DFT results

Ga2AsSb [P3m1], (11-20) surface, 8.4 Å film
functional: PBE+D3(BJ)
remark: doubtful: it includes the strain energy of another functional's geometry
γ_surf: 0.58 J/m^2

InP [P4/nmm, No. 129], 2D sheet, 2-layer slab
functional: DFT-LDA
remark: doubtful: it includes the strain energy of another functional's geometry
cleaving energy: 0.67 J/m^2